{"formula": "orthorhombic lanthanum lutetium cobalt silicide (LaLuCo₂Si₂)", "sg": "Imma, no. 74", "xc": "rev-vdW-DF2", "theoretical bandgap energy [eV]": 0.00}
{"formula": "monoclinic YClBr₂", "sg": "C2/m, no. 12", "xc": "SCAN", "theoretical bandgap energy [eV]": 4.51}